Calculated properties

| Compound | Symmetry | Case | Theory | Remark | Result |
|---|---|---|---|---|---|
| Ir(acac)(CO)$_2$/Si$_2$H$_6$ thermal ALD process for Ir on Ir(100) | - | doses: 10 Pa for 2 s then 100 Pa for 10 s, with 5 s purges, acac: acetylacetonate | a mean-field microkinetic model on optB88-vdW//rev-vdW-DF2 (worse than guessing on published processes) | this model missed its lab check; the model has no sink for the precursor's carbon, so any that stays limits growth; no growth of Ir, with solid SiO2 favoured; that may be false, as this functional puts deposition too far uphill | net growth per cycle of iridium at a deposition temperature of 100 °C 0.00 atoms/nm² |
| bcc Mo Σ13 (510)[001] symmetric tilt grain boundary containing Rh | - | solute concentration at the boundary of 1 atom/0.76 nm² | RPBE | only its sign in r2SCAN was checked against measurements | Rice-Wang ΔW$_{sep}$ per solute, no solute migration to a better surface site after cleavage (< 0 embrittling) -0.70 eV |
| α-cristobalite SiO2(101) with 4.9 Cl per nm² | - | etch step (*O)2SiCl2 + HCl(g) → (*O)SiCl3 + *OH (HCl breaking the Si-O back bond; once the site has reacted with 1 HCl), 1.63 nm² cell | HSE06-D3(BJ)//r2SCAN+rVV10 with a ωB97M-V cluster correction | not checked against measurements | adsorption energy E$_{ads}$ before reaction (negative = exothermic) -0.14 eV; reaction energy from separated reactants to product 0.97 eV |
| clean diamond (001) 2x1 | - | neutral Si atom on C's site, 1.01 nm² surface cell | HSE06-D3(BJ)//r2SCAN+rVV10 | r2SCAN+rVV10 missed its lab check; its electronic state is in doubt | ΔE$_{seg}$ (L9 → L3, trough site between dimer rows), <0 favourable -2.04 eV |
| clean Ru(10$\bar{1}$0) + 6.5 O/nm² | - | recoil ejection of O from the surface, PKA: outermost O with 3 O–Ru bonds to the surface, E$_{PKA}$ = 6.101 eV, direction: outward normal, cell: 0.92 nm², temperature: 0 K, one trajectory | r2SCAN molecular dynamics | - | surface-normal KE of O (t = 6.56 fs) 4.53 eV; surface-normal KE of O (t = 14.88 fs) 2.36 eV; surface-normal KE of O (t = 25.95 fs) 1.26 eV; surface-normal KE of O (t = 39.97 fs) 0.65 eV; surface-normal KE of O (t = 62.83 fs) 0.31 eV |
| tetragonal zirconium trialuminide | I4/mmm | randomly distributed C interstitials, D0_23 structure, 5.8 defects per 100 lattice sites, static lattice, orientationally averaged | LDA + Kubo-Greenwood on PBEsol geometries | not checked against measurements | ρ$_0$ 43.1 uOhm cm; concentration-normalised residual resistivity of the defects 7.5 μΩ cm per % of sites |
| decomposition of SiCl2CH3* into SiClCH3* and Cl* over the Mo/Si-terminated (110) facet of MoSi2 in its tetragonal phase | - | - | r2SCAN+rVV10//rev-vdW-DF2 | the same calculation in rev-vdW-DF2 missed its lab check | reaction barrier measured from the adsorbed reactant 0.06 eV |
| bare rutile GeO2(110) | - | ordered monolayer of the sulfonic acid C6H6O3S (R-SO3H → RSO3* + H*, R = phenyl, H* on a surface anion) | rev-vdW-DF2 | not checked against measurements; sensitive to the slab's thickness; a small difference, which magnifies errors; at one density or more, not every molecule is bonded to the surface; at one density or more, protons moved, so the layer isn't quite the equation's product | ΔE per added molecule (3.74 → 4.20 molecules/nm², ΔE < 0 favorable) 0.3 eV |
| adsorbed Si$_2$H$_6$ on Si-terminated TaSi$_2$(10$\bar{1}$2) carrying 15.7 pre-adsorbed F per nm² | - | surface cell area 1.53 nm² | r2SCAN+rVV10//rev-vdW-DF2 | the same calculation in rev-vdW-DF2 missed its lab check on clean surfaces; the surface itself rearranges; the layer rearranges into a lower form than its reference; it may split as it lands; an adsorbate has partly split; the layer has a lower arrangement that the search missed; the search may have missed a lower arrangement of the layer; may include a further rebuilding of the surface; it binds differently on the clean surface | ΔΔE_ads vs. clean surface (positive = weaker binding) 1.10 eV |
| monoclinic gallium(III) oxide | - | Ca$_{Ga}$-Hf$_{Ga}$ associate, charge 0, on the Ga site with 6 O at 1.94 to 2.07 Å, atom: Hf with 6 O at 1.96 to 2.16 Å, part of the defect | r2SCAN ΔSCF | such values missed their lab check, which had only other elements; the frozen core may make Hf's shifts 10 to 20% too large | Hf 4f core-level binding energy shift relative to substitutional Hf on the Ga site in charge state +1 -0.62 eV; initial-state component of the Hf 4f XPS chemical shift, referenced to hafnium substituting for gallium in the +1 charge state -0.63 eV; final-state contribution to the Hf 4f core-level shift relative to Hf on the Ga site in charge state +1 0.01 eV |
| Ni adatom adsorbed above the outer Se atomic plane of free-standing monolayer Janus 2H-MoSSe | - | - | rev-vdW-DF2 | such values missed their lab check | (0/+) donor level above the valence band -0.25 eV; (0/+) donor level below the conduction band 1.87 eV; vacuum-referenced (+1/0) charge transition level -6.12 eV |
| amorphous HfO2 between TiN(001) electrodes | - | added Ti atom (bonded to 5 O at 1.88 to 2.17 Å and 1 N at 2.05 Å; 2.1 Å into the amorphous HfO2 from the electrode's outer plane) at Ti on Hf's site (2.1 Å into the amorphous HfO2 from the electrode's outer plane) in a stack | r2SCAN ΔSCF | atoms' shifts narrowly missed their lab check; one small model of the interface; the stack has a lower, rebuilt form; a final state screened by an electron from the metal, up to 1 eV under the poorly screened one | Ti 2p3/2 CEBE (zero at E$_F$, scale calibrated to one measured line) 455.89 eV; Ti 2p binding energy shift with respect to the average peak position within the electrode without the defect 0.71 eV |